Calculated properties

F/Si(100) at a coverage of 8.5 atoms/nm² (starting from the clean p(2×2) buckled-dimer surface), one impact of a neutral 25 eV Ar atom, incident along the normal, on a line that passes 0.78 Å from F 1.4 Å above the top and 0.24 Å from Si 0.1 Å below the top, slab at 0 K, at the moment of the greatest force on the projectile / r²SCAN (remark: not checked against measurements; one trajectory, not a mean) / potential energy relative to the slab at rest and the projectile at infinity: 7.37 eV
clean Si0.5Ge0.5(100) with the p(2×2) buckled-dimer reconstruction, one impact of a neutral 35 eV Ar atom, incident along the normal, on a line that passes 0.80 Å from Ge at the top and 1.81 Å from Ge 1.5 Å below the top, slab at 0 K, at the moment of the greatest force on the projectile / PBEsol on r2SCAN geometries (remark: not checked against measurements; one trajectory, not a mean) / potential energy relative to the slab at rest and the projectile at infinity: 14.93 eV
single free layer of graphene, one impact of a neutral 25 eV Ar atom, incident along the normal, aimed at a point 0.1 Å from the highest C atom, on a line that passes 0.10 Å from C at the top and 1.36 Å from C at the top, slab at 0 K, at the moment of the greatest force on the projectile / RPBE on r2SCAN geometries (remark: not checked against measurements; one trajectory, not a mean) / potential energy relative to the slab at rest and the projectile at infinity: 12.82 eV
hydroxylated m-HfO2(-111) (terminal OH 2.3 nm⁻², bridging OH 2.3 nm⁻²) with 4.6 nm⁻² of OH then replaced by Cl, one impact of a neutral 25 eV Ar atom, incident along the normal, aimed at a point 0.1 Å from the highest Hf atom, on a line that passes 1.97 Å from Cl 1.2 Å above the top and 0.10 Å from Hf 0.3 Å below the top, slab at 0 K, at the moment of the greatest force on the projectile / PBEsol on r2SCAN geometries (remark: not checked against measurements; one trajectory, not a mean) / potential energy relative to the slab at rest and the projectile at infinity: 17.59 eV
unsupported ML h-BN, one impact of a neutral 5 eV F atom, incident along the normal, on a line that passes 0.71 Å from B at the top and 0.73 Å from N at the top, slab at 0 K, at the moment of the greatest force on the projectile / r²SCAN (remark: not checked against measurements; one trajectory, not a mean) / potential energy relative to the slab at rest and the projectile at infinity: 2.25 eV
GaN (0001) bearing three Cl atoms for each four Ga atoms of the top layer, one impact of a neutral 50 eV Ar atom, incident along the normal, aimed at a point 0.1 Å from the highest atom, which is Cl, on a line that passes 0.13 Å from Cl 2.1 Å above the top and 0.40 Å from Ga at the top, slab at 0 K, at the moment of the greatest force on the projectile / PBEsol on r2SCAN geometries (remark: not checked against measurements; one trajectory, not a mean) / potential energy relative to the slab at rest and the projectile at infinity: 24.95 eV
clean β-Si3N4 (0001) surface after reconstruction, one impact of a neutral 25 eV Ar atom, incident along the normal, aimed at a point 0.1 Å from the highest atom, which is N, on a line that passes 0.10 Å from N at the top and 1.47 Å from Si 0.6 Å below the top, slab at 0 K, at the moment of the greatest force on the projectile / r2SCAN+rVV10 on r2SCAN geometries (remark: not checked against measurements; one trajectory, not a mean) / potential energy relative to the slab at rest and the projectile at infinity: 9.75 eV
initially bare TiN(100), after adding 8.4 O per nm², one impact of a neutral 25 eV Ar atom, incident along the normal, on a line that passes 1.91 Å from O 0.2 Å above the top and 0.89 Å from N 2.0 Å below the top, slab at 0 K, at the moment of the greatest force on the projectile / RPBE on r2SCAN geometries (remark: not checked against measurements; one trajectory, not a mean) / potential energy relative to the slab at rest and the projectile at infinity: 15.36 eV